Formula  Symmetry  Theory  Result
monoclinic Cs3La2BiTe6  No. 12  r2SCAN+rVV10  first-neighbor distance r(Bi–Te) 3.18 Å; first-neighbor distance r(La–Te) 3.24 Å; first-neighbor distance r(Cs–Te) 3.79 Å
YZrGa4  Immm  r2SCAN  shortest Ga–Ga distance 2.38 Å; first-neighbor distance r(Zr–Ga) 3.06 Å; first-neighbor distance r(Y–Ga) 3.07 Å
orthorhombic Mn2OCl2  No. 70  r2SCAN+U  first-neighbor distance r(Mn–O) 2.06 Å; first-neighbor distance r(Mn–Cl) 2.57 Å
VNiAl2  P4/mmm  r2SCAN  first-neighbor distance r(Ni–Al) 2.60 Å; first-neighbor distance r(V–Al) 2.60 Å
Zr2Pt2Ga  C2/c  r2SCAN  first-neighbor distance r(Pt–Ga) 2.61 Å; first-neighbor distance r(Zr–Pt) 2.78 Å
triclinic Ag2InAsSe4  No. 1  r2SCAN+rVV10  first-neighbor distance r(As–Se) 2.45 Å; first-neighbor distance r(In–Se) 2.61 Å; first-neighbor distance r(Ag–Se) 2.67 Å
orthorhombic Li3AsSe4  No. 31  r2SCAN  first-neighbor distance r(As–Se) 2.32 Å; first-neighbor distance r(Li–Se) 2.51 Å
monoclinic LiMg2ScS4  No. 10  r2SCAN  first-neighbor distance r(Li–S) 2.56 Å; first-neighbor distance r(Sc–S) 2.56 Å; first-neighbor distance r(Mg–S) 2.58 Å
triclinic Y2CuGe4O12  No. 2  r2SCAN+U  first-neighbor distance r(Ge–O) 1.73 Å; first-neighbor distance r(Cu–O) 1.96 Å; first-neighbor distance r(Y–O) 2.25 Å
orthorhombic CoSiC4O4F3  No. 64  r2SCAN+U+rVV10  first-neighbor distance r(C–O) 1.13 Å; first-neighbor distance r(Si–F) 1.59 Å; first-neighbor distance r(Co–C) 1.77 Å
monoclinic La6PtAs2Se3  No. 12  r2SCAN+rVV10  first-neighbor distance r(La–Pt) 2.98 Å; first-neighbor distance r(La–As) 3.01 Å; first-neighbor distance r(La–Se) 3.07 Å
tetragonal MoFeNi2  No. 119  r2SCAN  first-neighbor distance r(Fe–Ni) 2.56 Å; first-neighbor distance r(Mo–Fe) 2.56 Å; first-neighbor distance r(Mo–Ni) 2.56 Å
Ti3Ge  I4/mmm  r2SCAN  first-neighbor distance r(Ti–Ge) 2.74 Å; shortest Ti–Ti distance 2.74 Å
orthorhombic Ce2NHCl2  No. 72  r2SCAN  first-neighbor distance r(Ce–N) 2.30 Å; first-neighbor distance r(Ce–H) 2.51 Å; first-neighbor distance r(Ce–Cl) 3.09 Å
monoclinic Sr3EuN2Cl2  No. 8  r2SCAN  first-neighbor distance r(Eu–N) 2.51 Å; first-neighbor distance r(Sr–N) 2.61 Å; first-neighbor distance r(Sr–Cl) 3.08 Å
tetragonal TiIrAl5  No. 123  r2SCAN  first-neighbor distance r(Ir–Al) 2.49 Å; shortest Al–Al distance 2.76 Å; first-neighbor distance r(Ti–Al) 2.82 Å
Sr2MnScSe5  Cmc21  r2SCAN+rVV10  first-neighbor distance r(Mn–Se) 2.38 Å; first-neighbor distance r(Sc–Se) 2.61 Å; first-neighbor distance r(Sr–Se) 3.09 Å
monoclinic Ca2MgAu2Ga3  No. 8  r2SCAN  first-neighbor distance r(Au–Ga) 2.66 Å; first-neighbor distance r(Mg–Au) 2.70 Å; first-neighbor distance r(Ca–Au) 2.97 Å
trigonal LaIn2Ge2  No. 164  r2SCAN  first-neighbor distance r(In–Ge) 2.77 Å; first-neighbor distance r(La–Ge) 3.20 Å
tetragonal Ca2Ag5Zn2Al  No. 127  r2SCAN  first-neighbor distance r(Ag–Zn) 2.58 Å; first-neighbor distance r(Ag–Al) 2.83 Å; first-neighbor distance r(Ca–Zn) 2.88 Å
tetragonal YPtCuAl2  No. 107  r2SCAN  first-neighbor distance r(Cu–Al) 2.48 Å; first-neighbor distance r(Pt–Al) 2.51 Å; first-neighbor distance r(Y–Cu) 3.09 Å
Sr2Au9Bi  R-3m  r2SCAN  shortest Au–Au distance 2.81 Å; first-neighbor distance r(Sr–Au) 3.19 Å; first-neighbor distance r(Au–Bi) 3.31 Å
LaCo3  R-3m  r2SCAN  shortest Co–Co distance 2.37 Å; first-neighbor distance r(La–Co) 2.82 Å
monoclinic Pa2Pu2S7  No. 8  r2SCAN  first-neighbor distance r(Pa–S) 2.72 Å; first-neighbor distance r(Pu–S) 2.78 Å